The band of the Mo-C stretch of C bonded to three Mo, O and W (mixed with the skeletal bend at C bonded to O and W; skeletal bend at W bonded to five C and four Mo; the higher in wavenumber of 2 such; one mode per cell) at the reacting site after the step W(CO)6 → W(CO)5* + CO* on clean Mo(110) (1.1 nm² supercell) was studied in rev-vdW-DF2 (remark: not checked against measurements; the product may have lower forms), where its absolute IR intensity A per cell (E-field perpendicular to the surface) equals 0.1 km/mol. A surface Al atom (bonded to 3 N, and to F of the adsorbate; 4.4 Å below the adsorbate-free surface's top heavy atom) beside reacted CF2 (split into C (on Al and N) and 2 × F (on Al)) on AlN(0001), with three F for every four top Al atoms (coverage 1.00 per nm²) was studied in r2SCAN ΔSCF on r2SCAN+rVV10 geometries (remark: its lab check passed, but had no case like this; the slab has an unscreened polarization field; the slab's own field lowers the top's lines by roughly 0.55 eV against the substrate's; its calibration, in a metal, may not carry over; other products may be lower), where its Al 2p3/2 BE (vs. E_vac of the adsorbate-free surface, one-point calibration to experiment) equals 80.76 eV. the aqueous cleavage of the Ge-Ge bond of Ge(OH)3-GeH3 (a cluster model of germanium) by HF with H3O⁺ (3 further explicit waters, etchant at 1 mol/L, its parts already together, associative path) was studied in ωB97M-V/C-PCM//B3LYP-D4 (remark: this method missed its lab check), where its relative Gibbs energy of the pre-reactive complex (25 °C, separated reactants as zero) equals 17.8 kJ/mol, its first transition-state Gibbs energy referenced to infinitely separated reactants (germanium–fluorine bond formation and 2 hydrogen transfers, 25 °C) equals 32.2 kJ/mol, its free-energy difference at 25 °C (first intermediate, an adduct, minus separated reactants) equals 5.2 kJ/mol, its second transition-state free energy at 25 °C for germanium–germanium bond cleavage with 2 hydrogen transfers, referenced to infinitely separated reactants equals 193.9 kJ/mol, its Gibbs free energy of the second intermediate (bond cleaved, new group on the central atom) relative to the separated reactants at 25 °C equals 206.3 kJ/mol and its ΔG of the product complex vs. separated reactants (25 °C) equals 15.1 kJ/mol. Within optB86b-vdW on r2SCAN geometries, vacancy-mediated Os diffusion in Ru (P6_3/mmc) (substitutional on the Ru site, paired with V_Ru) (remark: not checked against measurements) is found to have a 3D migration barrier of 2.60 eV, a highest transition-state energy among the impurity hops, referenced to the ground-state impurity–vacancy complex of 2.60 eV and an impurity–vacancy binding energy (positive if attractive) of 0.02 eV.